{"compound": "(0001)-oriented hexagonal CsSc2Zr4N7 surface", "space_group": "P-6m2", "method": "r2SCAN+rVV10", "work function [eV]": 2.1}
{"compound": "trigonal Li9Ni8Al19", "space_group": "P-31m", "system": "NSP calculation", "method": "r²SCAN", "volume [Å³/atom]": 13}